First-principles data

* amorphous In-Ga-Zn oxide (In:Ga:Zn = 10:1:1), O atom (bonded to 3 In and 1 Zn at 1.97 to 2.36 Å), defect-free, quenched sample 4: HSE06 on r2SCAN geometries (remark: such values missed their lab check; a learned potential made the glass; the sign means little, as η is near 1) quadrupole coupling C_Q of ¹⁷O 1.27 MHz
* a-In–Ga–Zn–O with cation ratio In:Ga:Zn = 2:1:2, O atom (bonded to 2 In, 1 Ga and 1 Zn at 1.84 to 2.33 Å), defect-free, quenched sample 2: r2SCAN with semicore states (remark: such values missed their lab check; a learned potential made the glass; the sign means little, as η is near 1) quadrupole coupling C_Q of ¹⁷O 3.58 MHz